Q: What does r2SCAN give for Pd2Pt2Sn in C2/m?
A: The absorption cross section per unit volume of a small sphere in water from 400 to 700 nm is 19 μm²/μm³ and the absorption cross section per unit volume of a small sphere in water from 700 to 1350 nm is 4.9 μm²/μm³.

Q: What does r2SCAN give for La2Cu2Ga in Immm?
A: The absorption cross section per unit volume of a small sphere in water from 400 to 700 nm is 20 μm²/μm³ and the absorption cross section per unit volume of a small sphere in water from 700 to 1350 nm is 4.4 μm²/μm³.

Q: What does r2SCAN give for CaIn2Mg4 in P42/mnm?
A: The absorption cross section per unit volume of a small sphere in water from 400 to 700 nm is 13 μm²/μm³ and the absorption cross section per unit volume of a small sphere in water from 700 to 1350 nm is 3.3 μm²/μm³.

Task: estimate the r2SCAN result for Ba5Ge4 in C2/m.
Answer: absorption cross section per unit volume of a small sphere in water from 400 to 700 nm 15 μm²/μm³ and absorption cross section per unit volume of a small sphere in water from 700 to 1350 nm 4.2 μm²/μm³

Q: What does r2SCAN+rVV10 give for Ag2AuGeSe4 in I-4?
A: The absorption cross section per unit volume of a small sphere in water from 400 to 700 nm is 10 μm²/μm³ and the absorption cross section per unit volume of a small sphere in water from 700 to 1350 nm is 12 μm²/μm³.

Q: What does r2SCAN give for Ag3PdZn4 in Pmna?
A: The absorption cross section per unit volume of a small sphere in water from 400 to 700 nm is 19 μm²/μm³ and the absorption cross section per unit volume of a small sphere in water from 700 to 1350 nm is 2.2 μm²/μm³.

Task: estimate the r2SCAN result for Ba2RhPt3Ga4 in P-4m2.
Answer: absorption cross section per unit volume of a small sphere in water from 400 to 700 nm 24 μm²/μm³ and absorption cross section per unit volume of a small sphere in water from 700 to 1350 nm 5.0 μm²/μm³

Task: estimate the r2SCAN result for Hf4ScSe8 in R-3m.
Answer: absorption cross section per unit volume of a small sphere in water from 400 to 700 nm 13 μm²/μm³ and absorption cross section per unit volume of a small sphere in water from 700 to 1350 nm 15 μm²/μm³

Q: What does r2SCAN give for ZrTa5Mo6 in Immm?
A: The absorption cross section per unit volume of a small sphere in water from 400 to 700 nm is 14 μm²/μm³ and the absorption cross section per unit volume of a small sphere in water from 700 to 1350 nm is 4.0 μm²/μm³.

Task: estimate the r2SCAN result for Nb2Rh2Pd in C2/m.
Answer: absorption cross section per unit volume of a small sphere in water from 400 to 700 nm 9.2 μm²/μm³ and absorption cross section per unit volume of a small sphere in water from 700 to 1350 nm 3.8 μm²/μm³

Q: What does r2SCAN give for Al2HfPd4Ti in P-6m2?
A: The absorption cross section per unit volume of a small sphere in water from 400 to 700 nm is 15 μm²/μm³ and the absorption cross section per unit volume of a small sphere in water from 700 to 1350 nm is 5.8 μm²/μm³.

Task: estimate the r2SCAN result for InMg2Pd in P63/mmc.
Answer: absorption cross section per unit volume of a small sphere in water from 400 to 700 nm 17 μm²/μm³ and absorption cross section per unit volume of a small sphere in water from 700 to 1350 nm 5.8 μm²/μm³

Task: estimate the r2SCAN result for SiYZn in P63/mmc.
Answer: absorption cross section per unit volume of a small sphere in water from 400 to 700 nm 14 μm²/μm³ and absorption cross section per unit volume of a small sphere in water from 700 to 1350 nm 6.5 μm²/μm³

Q: What does r2SCAN give for Al3InLa2Zn4 in P-4m2?
A: The absorption cross section per unit volume of a small sphere in water from 400 to 700 nm is 12 μm²/μm³ and the absorption cross section per unit volume of a small sphere in water from 700 to 1350 nm is 5.0 μm²/μm³.

Task: estimate the r2SCAN result for Ba3CaPd in Pm-3m.
Answer: absorption cross section per unit volume of a small sphere in water from 400 to 700 nm 45 μm²/μm³ and absorption cross section per unit volume of a small sphere in water from 700 to 1350 nm 8.6 μm²/μm³

Q: What does r2SCAN give for NiPt2Zn8 in Immm?
A: The absorption cross section per unit volume of a small sphere in water from 400 to 700 nm is 18 μm²/μm³ and the absorption cross section per unit volume of a small sphere in water from 700 to 1350 nm is 3.6 μm²/μm³.

Task: estimate the r2SCAN+rVV10 result for Ba3Pt in Cmcm.
Answer: absorption cross section per unit volume of a small sphere in water from 400 to 700 nm 34 μm²/μm³ and absorption cross section per unit volume of a small sphere in water from 700 to 1350 nm 7.8 μm²/μm³

Q: What does r2SCAN give for Mg8Au2Al in Imm2?
A: The absorption cross section per unit volume of a small sphere in water from 400 to 700 nm is 9.6 μm²/μm³ and the absorption cross section per unit volume of a small sphere in water from 700 to 1350 nm is 4.2 μm²/μm³.

Q: What does r2SCAN give for Zr2NiP in P21/m?
A: The absorption cross section per unit volume of a small sphere in water from 400 to 700 nm is 14 μm²/μm³ and the absorption cross section per unit volume of a small sphere in water from 700 to 1350 nm is 6.6 μm²/μm³.

Task: estimate the r2SCAN result for Y2RuZn2 in Immm.
Answer: absorption cross section per unit volume of a small sphere in water from 400 to 700 nm 16 μm²/μm³ and absorption cross section per unit volume of a small sphere in water from 700 to 1350 nm 6.6 μm²/μm³

Task: estimate the r2SCAN result for Au5Cu2Pd2 in P-1.
Answer: absorption cross section per unit volume of a small sphere in water from 400 to 700 nm 23 μm²/μm³ and absorption cross section per unit volume of a small sphere in water from 700 to 1350 nm 4.9 μm²/μm³

Task: estimate the r2SCAN result for La2AuGa3 in Fmmm.
Answer: absorption cross section per unit volume of a small sphere in water from 400 to 700 nm 19 μm²/μm³ and absorption cross section per unit volume of a small sphere in water from 700 to 1350 nm 7.6 μm²/μm³

Q: What does r2SCAN give for AsC2Hf4Si in P-6m2?
A: The absorption cross section per unit volume of a small sphere in water from 400 to 700 nm is 14 μm²/μm³ and the absorption cross section per unit volume of a small sphere in water from 700 to 1350 nm is 5.4 μm²/μm³.

Q: What does r2SCAN give for BaSrCuGeSi2 in Fmmm?
A: The absorption cross section per unit volume of a small sphere in water from 400 to 700 nm is 11 μm²/μm³ and the absorption cross section per unit volume of a small sphere in water from 700 to 1350 nm is 5.0 μm²/μm³.